At the r2SCAN level, the O_i defect in Hf5Ga3 [P6_3/mcm] shows a binding energy of one added O atom of 5.71 eV, a volume that one added O atom takes up of -3.6 Å³ and a change of the cell's net moment with one O atom added of -1.39 μB. At the HSE06 level, HfVO4 [C2/m] shows a computed band gap of 3.19 eV. According to RPBE, dizirconium silicide [I4/mcm] has an adsorption energy of H by RPBE of -0.938 eV. According to the study of doping limits (r2SCAN+rVV10, against HSE06's band edges), Cu2ZnGeTe3S [Cm] has a n-type doping limit below the conduction-band bottom of 0.20 eV, a p-type doping limit above the valence-band top of -0.29 eV and a lower doping limit of -0.29 eV. According to HSE06, aluminum antimonide has a complexity factor of the holes in HSE06 of 2.0, a hole mass in HSE06, in the lightest direction of 0.38 mₑ, a hole mass in HSE06, in the heaviest direction of 0.38 mₑ, a least vertical distance from the holes' band to the next, near its edge, in HSE06 of 0.00 eV, an assured complexity factor of the holes in HSE06 of 2.0 and an assured density-of-states mass of the holes in HSE06 of 0.61 mₑ. At the r2SCAN level, CaTi2O5 [Pmmn] shows a shear modulus of 47 GPa and a Young's modulus of 117 GPa. According to the study of a defect in HSE06 (on r2SCAN+rVV10's structures), O on N's site in BaZn(CN2)2 [Pbca] has a defect's acceptor level by HSE06, above the valence-band top of 3.37 eV, a defect's deepest level by HSE06, from the nearer band edge of 1.67 eV and a dopant donor level below the conduction-band bottom, by HSE06 of 1.67 eV. At the r2SCAN level, V5Ge2B [I4/mcm] shows a largest atomic moment of 0.38 μB, a magnetisation of 0.00 T, a size of the spin polarisation at Fermi level of 0.00 % and a lead of parallel spins over the best other order of -6 meV per magnetic atom. At the derived from HSE06, and from the study of self-trapping (r2SCAN, with the carrier's self-interaction removed), with any spin-orbit correction level, lithium arsenate [Pmn2_1] shows a computed band gap, with any spin-orbit shift, less the depth of the self-trapped hole's level of 4.03 eV. At the r2SCAN+rVV10 level, the (101) ZnGaAlS4 surface [I-4] shows a surface energy of 0.88 J/m². At the DD-r2SCANH with spin-orbit coupling level, Ca6PbO8 [Fm-3m] shows a computed band gap of 4.66 eV. According to r2SCAN, Sc4FeAl3 [Im-3m] has a formation energy of -0.35 eV per atom. According to r2SCAN, Pr2Pt5Cu5 [Pmmm] has a volume of 16.8 Å³ per atom. According to r2SCAN+D4, tungsten dichloride dioxide [Pmc2_1] has a step in the vacuum level across a free layer of 0.00 eV. At the HSE06+D3 level, In2BiP [I-42d] shows a volume of 29.9 Å³ per atom. According to r2SCAN, the (0001) barium zinc niobate surface [P-3m1] has a surface energy of 0.96 J/m². According to HSE06, SrCa4O5 [C2/m] has a magnetic moment of 0.00 μB per atom. According to r2SCAN, the (023) Fe2Al13 surface [P-1] has a surface energy of 0.98 J/m². At the r2SCAN level, strontium zinc tungstate [P2_1/c] shows a formation energy of -2.71 eV per atom. According to r2SCAN+rVV10, the (10-14) Cs6K7 surface [P6_3/mmc] has a work function of 2.13 eV. At the r2SCAN, of the electrons alone, at long wavelengths level, B6As [R-3m] shows a refractive index of 2.721 and a birefringence of 0.026. According to HSE06, ZrSn2Se4 [Pbam] has a computed band gap of 1.01 eV. At the r2SCAN level, TiWB [Cmcm] shows a magnetic moment of 0.00 μB per atom. At the r2SCAN+rVV10 level, the (102) CuIn2Se4 surface [I-4] shows a surface energy of 0.52 J/m². According to r2SCAN, Ir2Si [Pnma] has a root-mean-square Fermi velocity of 3.45 10⁵ m/s, a plasma frequency along a of 3.43 eV, a plasma frequency along b of 3.35 eV and a plasma frequency along c of 2.72 eV. At the HSE06 level, CuPt-ordered GaAlAs2 shows a formation energy of -0.53 eV per atom. According to r2SCAN+U, LiMnO(PO4) [P-1] has a density of 3.61 g/cm³ and an energy above competing phases of 18 meV/atom. At the r2SCAN level, the Cu_i defect in magnesium heptaboride [Imma] shows a volume that one added Cu atom takes up of 9.1 Å³ and a change of the cell's net moment with one Cu atom added of 0.00 μB. According to r2SCAN, Ag2Zn(CO3)2 [R-3] has a volume of 11.1 Å³ per atom. At the r2SCAN level, the (100) K3BiTe3 surface [P2_13] shows a surface energy of 0.20 J/m². According to HSE06, Ba2InSe4 [P2_1/c] has a computed band gap of 2.01 eV. At the HSE06 level, Ag3Ge5P6 [I-43m] shows a complexity factor of the holes in HSE06 of 22.3, a hole mass in HSE06, in the lightest direction of 0.67 mₑ, a hole mass in HSE06, in the heaviest direction of 0.67 mₑ, a least vertical distance from the holes' band to the next, near its edge, in HSE06 of 0.77 eV, an assured complexity factor of the holes in HSE06 of 22.3 and an assured density-of-states mass of the holes in HSE06 of 5.34 mₑ.